DFT results

the study of doping limits (r²SCAN, against HSE06's band edges) predicts that tetragonal TmPaO₄ in P4/mmm has a n-type doping limit below the conduction-band bottom of -0.17 eV and a p-type doping limit above the valence-band top of 1.49 eV.